Calculated properties

Within r2SCAN meta-GGA, Cu2HgSnS2Se2 [P1, No. 1] is found to have an energy relative to the Fmm2 ordering of 10.20 meV/atom.